{"formula": "the reactant complex of the gas-phase ligand exchange SnCl2 + In(CH3)3 → Sn(CH3)Cl + In(CH3)2Cl", "case": "singlet", "xc": "ωB97M-V//ωB97X-D3(BJ)", "remark": "not checked against measurements", "H − H(separated reactants) at 298 K [kJ mol⁻¹]": -13.4}